DFT results

cubic SrLaCoH6(110) surface in F-43m, #216, 5.1 Å thick film | PBEsol | E_surf: 0.81 J m-2
tetragonal Ag2MnAlS4 in I-4, #82, neutral V_Ag (site 1 of 2), 32-atom cell, μ_i = μ_i(pure element) | r²SCAN | formation enthalpy: 1.30 eV
tetragonal PtPd9Sn2 in P4/mmm, #123, Sb_Sn, 1/8 substitution | PBEsol | electronic density of states near the Fermi level (within about 0.4 eV): 0.902 states/eV per atom
monoclinic Pd5Zn6 in C2/m, #12, Ag_Pd (site 3 of 3), 1/15 substitution | r²SCAN | unit cell dimension a: 7.273 Å | unit-cell parameter b: 12.82 Å | c-axis lattice parameter: 4.305 Å | doped-site bond distance d_avg, averaged over the 14 nearest neighbours: 2.811 Å | relative change in volume per atom: 0.423 %
trigonal Sc2C in P-3m1, #164, N_C, 1/9 substitution | TM | electronic density of states near the Fermi level (within about 0.4 eV): 0.809 states/eV per atom
trigonal NbMoS2Se2 in P3m1, #156, I_Se (next to 3 Nb), 1/8 substitution | r2SCAN+D3(BJ) | unit cell dimension a: 3.325 Å | c-axis lattice parameter: 12.75 Å | doped-site bond distance d_avg, averaged over the 3 nearest neighbours: 2.822 Å | relative change in volume per atom: 2.152 %
stillwellite-type SrBPO5, neutral V_O (next to 2 B), 24-atom cell, μ_i = μ_i(pure element) | MACE-MPA-0+D3(BJ) (machine-learned potential) | formation enthalpy: 6.63 eV
hexagonal La3CoGa3Sn2(10-10) surface in P-62m, #189, 12.8 Å thick film | PBEsol | E_vac − E_F: 3.18 eV